{"formula": "Si(100)-(2×1), with one H on each dimer atom", "case": "C atom (in C5H3F6O2; bonded to H and 2 C) of reacted hexafluoroacetylacetone (enol) (turned into C5H3F6O2 (with H from the slab, on Si)), coverage 0.85 per nm²", "xc": "r2SCAN+rVV10", "remark": "other products may be lower", "carbon–hydrogen bond length [Å]": 1.08, "C-C bond length (min) [Å]": 1.34, "longest C–C bond length [Å]": 1.49, "height along the surface normal, measured from the adsorbate-free slab's topmost heavy atom [Å]": 3.1}
{"formula": "amorphous SiO2 with 4.1 OH per nm²", "case": "C atom (in a molecule with no bond to the surface; bonded to 3 H and N; one of 6 alike) of intact adsorbed HfCp(NMe2)3, coverage 0.69 per nm²", "xc": "r2SCAN+rVV10", "remark": "one small patch, and a learned potential made the glass; the surface is metastable, as it has a lower form; at best metastable, as a reacted form is lower", "carbon–hydrogen bond length [Å]": 1.10, "carbon–nitrogen bond length [Å]": 1.46, "height along the surface normal, measured from the adsorbate-free slab's topmost heavy atom [Å]": 1.9}